Simulation summary

r2SCAN molecular dynamics run on (100) surface of silicon, initially bare with p(2×2) buckled dimers, after addition of 13.5 fluorine atoms per square nanometer, one impact of a neutral 15 eV Ar atom, θi = 0°, aim point 0.1 Å off the centre of the largest gap between the top atoms, impact parameters 1.44 Å to F (0.5 Å below the top) and 0.89 Å to Si (3.5 Å below the top), T = 0 K, depth zero at the host's topmost atom and positive inward (remark: one trajectory, not a mean) finished: ΔPE at 51.2 fs = 3.51 eV, ΔPE at 62.1 fs = 8.09 eV, ΔPE at 67.8 fs = 10.00 eV, ΔPE at 94.8 fs = 10.60 eV, ΔPE at 184.8 fs = 5.79 eV, ΔPE at 247.8 fs = 4.65 eV
r2SCAN+rVV10 run on Si₃₂P₄O₇₄ model of phosphosilicate glass with one phosphorus atom per eight silicon atoms, reaction P-O + CH3OH → P-OCH3 + H-O of one molecule with one P-O bond, product of attack on P bonded to 4 O at one representative 1.56 Å bond, leaving O bonded to 1 P and 1 Si, 124° bond angle at that O (remark: the glass is a bond-switching model; the search may have missed a lower form) finished: P(attacked)–O(leaving) distance = 2.65 angstrom, distance between the attacked P and the O of the molecule = 1.55 angstrom, r(O_mol···H_transferred) = 2.72 angstrom, O(leaving)–H(transferred) distance = 1.00 angstrom
harmonic transition-state theory on r2SCAN+rVV10//rev-vdW-DF2 run on reaction Rh(C2H4)2(acac)* → Rh(C2H4)(acac)* + C2H4* on Rh(111) precovered with 10.2 Si per nm², 1.57 nm² cell, acac: acetylacetonate (remark: the same calculation in rev-vdW-DF2 missed its lab check on clean surfaces' barriers; no saddle was found on the path; the slab's lower magnetic state isn't used; may be too fast, as any rise to the separated fragments isn't counted; further bonds break past the saddle) finished: log10 of the reactive sticking coefficient at 300 °C = 0.0
HSE06 on r2SCAN geometries run on amorphous InZnO_x (In/Zn = 1/1), In atom (bonded to 5 O at 2.07 to 2.20 Å), pristine structure from quench run 5 (remark: such values missed their lab check, which had only other elements; a learned potential made the glass) finished: ¹¹⁵In quadrupolar coupling constant C_Q = -86 MHz
r2SCAN-D4//ωB97X-D3(BJ) run on pre-reactive complex of the abstraction MoO₂F₂ + SiCl₃ → MoO₂F + SiCl₃F in the gas phase, S = 1/2 (remark: not checked against measurements) finished: enthalpy minus the summed enthalpies of the isolated reactants, all at 298 K = -14.0 kJ/mol
HSE06 on r2SCAN geometries run on amorphous InGaZnO4 (cooled at 3 K/ps), O atom (neighbours Zn at 1.89 Å (which has 4 O), Zn at 1.95 Å (5 O), Zn at 2.05 Å (3 O), In at 2.11 Å (4 O); 2.52 Å from the defect) at an O vacancy holding one H (charge +1; as H on metal; the missing O was bonded to 2 In and 2 Zn; nearest metals Zn at 1.9 Å, In at 2.0 Å, Zn at 2.3 Å, In at 2.4 Å and Ga at 3.4 Å) (remark: such values missed their lab check; a learned potential made the glass) finished: ¹⁷O quadrupole coupling constant (C_Q) = -3.44 MHz, electric field gradient asymmetry parameter = 0.72
r2SCAN run on Sb substituting for Ta in amorphous Ta₅₀N₃₂O₁₈, average over sites (remark: not checked against measurements; a learned potential made the glass; other atoms move most in some hops; some hops differ from the host atom's; only 2 sites gave a value; sites were chosen for an easy hop of the host's atom) finished: vacancy-hop activation energy relative to Ta self-diffusion (migration barrier difference minus binding energy) = -0.42 eV
r2SCAN on r2SCAN+rVV10 geometries run on Pt(111) (clean surface), N atom (in NH2; bonded to 2 H, and to 2 Pt of the surface) of the adsorbed product of the step NH3 → NH2* + H* (NH3 dissociates at a bond to H), surface coverage 0.94 nm⁻² (remark: the program warned about the relaxation's electronic state; the product may have lower forms) finished: Bader atomic charge q(N) in the electronic ground state = -1.02 e, Bader charge on core-ionised N, counting the hole's positive charge = -1.15 e, adsorbate Bader electron gain in the core-hole state (overstates charge transfer) = 0.72
RPBE//r2SCAN+rVV10 run on H-saturated 4H-SiC(000-1) (one H on each topmost C) after 6.1 HCl/nm² of adsorption, 0.98 nm² supercell (remark: a rebuilt layer, which a real surface needn't reach; on the hexagonally stacked one of this polytype's two terraces; r2SCAN+rVV10 missed its lab check on level shifts) finished: vacuum potential energy step change from the unmodified surface, relative to the deep-slab potential = 1.42 eV
r2SCAN run on amorphous InZnO_x (In/Zn = 1/2), O atom (bonded to 1 In and 3 Zn; 3.40 Å from the defect) at interstitial H (charge -1; as a hydroxyl; nearest metals Zn at 2.2 Å, Zn at 2.5 Å, Zn at 2.6 Å, In at 2.8 Å and In at 2.9 Å) (remark: not checked against measurements; a learned potential made the glass; it may ionize in a larger cell; metals trap two of the electrons, and in HSE06 such forms are almost never as stable as charge +1; without the cell's charged background, about 0.2 eV higher per unit of positive charge; with the core hole its sign may differ) finished: initial-state contribution to the O 1s binding energy shift from the average over O atoms in the defect-free film = 0.34 eV, ΔEB(O 1s, initial state) with respect to the same site in the defect-free cell = 0.04 eV
HSE06 + transition-state theory with a kT/h prefactor run on a Ge dangling bond (backed by two Ge and one Si) near the interface of SiO2 on relaxed Si0.25Ge0.75(001), 0.5 Å into the Si0.25Ge0.75 from interface 2, total charge 0, reaction: Ge-H → bare Ge + H in a nearby bond (remark: one path at one site in one model; more than one step, with one saddle converged; this method missed its lab check) finished: log10 of the ZPE-corrected forward rate constant in s⁻¹ at 125 °C = -13.1, log10 of the ZPE-corrected forward rate constant in s⁻¹ at 400 °C = -2.3, log10 of the ZPE-corrected reverse rate constant in s⁻¹ at 125 °C = 4.4, log10 of the ZPE-corrected reverse rate constant in s⁻¹ at 400 °C = 8.1
RPBE on r2SCAN geometries run on TiSi2 (Cmcm), dissolved Ga, rich limits set by the pure elements or spontaneous vacancies, ignoring other compounds (remark: the same calculation in r2SCAN missed its lab check) finished: activation energy for Si-vacancy-mediated diffusion at equilibrium under Ti-rich conditions, referenced to the most stable site = 0.76 eV, Q (V_Si mechanism, equilibrium, Si-rich, from the most stable site) = 1.45 eV
rev-vdW-DF2 run on SiHI2 adsorbed on Si-terminated Mo3Si(110) precovered with 5.9 I per nm², 1.35 nm² cell (remark: the layer rearranges into a higher form than its reference, and a lower one may exist) finished: net adsorbate charge (Bader partitioning of the electron density) = -0.27 e, work function shift upon adsorption = 0.13 eV, top harmonic vibrational frequency of the adsorbed species = 1445 1/cm
r2SCAN run on amorphous In-Ga-Zn oxide (In:Ga:Zn = 1:4:1), Ga atom (bonded to 5 O; 2.55 Å from the defect) at interstitial H (charge +1; as a hydroxyl; nearest metals Zn at 2.5 Å, Ga at 2.5 Å, Ga at 2.6 Å, Zn at 2.6 Å and Ga at 2.7 Å) (remark: such values missed their lab check; a learned potential made the glass) finished: ⁷¹Ga quadrupolar coupling constant C_Q = -14.6 MHz, electric field gradient asymmetry parameter = 0.61
r2SCAN+rVV10//rev-vdW-DF2 run on reaction Ni(iPr-amd)2(g) + Al(C2H5)3(g) → NiAl(s) + HiPr-amd(g) + CH3CHCH2(g) + CH3CCH(g) + CH3CN(g) + 3 C2H4(g) + 3 H2(g) + 1/2 N2(g), HiPr-amd: N,N'-diisopropylacetamidine, iPr-amd: N,N'-diisopropylacetamidinate (remark: this method missed its lab check, putting depositions too far uphill) finished: reaction energy without zero-point or thermal corrections = 5.70 eV, ΔrG at 200 °C, pi = 1 bar for every gas = -1.41 eV, ΔrG at 300 °C, pi = 1 bar for every gas = -2.66 eV, ΔrG at 400 °C, pi = 1 bar for every gas = -3.91 eV
DD-PBE0 on HSE06 geometries run on wurtzite GaN (P63mc), Os on Ga's site, charge 0, spin 1/2, about Cs symmetry, nucleus: Ga with 4 N at 1.95 to 1.96 Å, 3.21 Å from the atom with the most spin (remark: the isotropic part lacks core polarization) finished: isotropic hf interaction constant a of ⁶⁹Ga = 77.5 MHz, ⁶⁹Ga anisotropic hyperfine parameter b (A∥ = a + 2b) = 2.74 MHz